Calculated properties

Within DFT-HSE06, a (11-20) slab of ordered Rb0.5K0.5CdAs (P-3m1, No. 164) (11.3-Å-thick slab) is found to have a calculated band gap of 1.11 eV.